r2SCAN run on YCu4Si2 (I4/mmm) finished: mass per unit volume = 6.794 g/cm3, average nearest-neighbor distance = 2.475 Å, a = 6.268 Å, c = 4.967 Å, average distance from the Si site to its 10 nearest neighbors = 2.570 Å
HLE16 run on tetragonal yttrium oxyfluoride, shear strain of +1.5% between the [110] and [001] directions finished: orientationally averaged electronic relative permittivity ε_r,∞ = 3.009, orientationally averaged refractive index in the long-wavelength limit = 1.734; vs expt.: unstrained YOF (tetragonal, P4/nmm): refractive index 1.682 (at 589 nm, least principal value)
HSEsol run on TiRh2Al3 (P4/mmm) finished: calculated band gap = 0.00 eV
HSE06 run on Li2AgBiBr6 (lithium silver bismuth bromide) (R3), (0001) plane strained biaxially by +3% finished: calculated lowest direct band-gap energy E_dir = 3.942 eV